DFT results

SevenNet-l3i5 (machine-learned potential) predicts that Rb2SnF6 [P-3m1] has a formation enthalpy of -2.80 eV/atom.
PET-OMat-S+D3(BJ) (machine-learned potential) gives a nanosheet of paraguanajuatite (bismuth(III) selenide) (1 monolayer) a formation enthalpy of -0.33 eV/atom.